DFT results

Compound & Space group & Theory & Result \\
\hline
Y$_2$ReC$_2$ & Pnma & r2SCAN meta-GGA & second-order elastic constant C$_{11}$ 246 GPa; second-order elastic constant C$_{12}$ 57.8 GPa; second-order elastic constant C$_{13}$ 76.6 GPa; second-order elastic constant C$_{22}$ 285 GPa; second-order elastic constant C$_{23}$ 66.6 GPa; second-order elastic constant C$_{33}$ 216 GPa \\
Ta$_2$NbMn$_9$ & P1 & r2SCAN meta-GGA & second-order elastic constant C$_{11}$ 248 GPa; second-order elastic constant C$_{12}$ 31.0 GPa; second-order elastic constant C$_{13}$ 27.5 GPa; second-order elastic constant C$_{22}$ 232 GPa; second-order elastic constant C$_{23}$ 36.0 GPa; second-order elastic constant C$_{33}$ 236 GPa \\
Ca5As2OS & Cmc21 & r2SCAN meta-GGA & second-order elastic constant C$_{44}$ 23.1 GPa; second-order elastic constant C$_{55}$ 45.2 GPa; second-order elastic constant C$_{66}$ 43.9 GPa \\
ZrNiSi & Pnma & r2SCAN meta-GGA & second-order elastic constant C$_{44}$ 123 GPa; second-order elastic constant C$_{55}$ 111 GPa; second-order elastic constant C$_{66}$ 127 GPa \\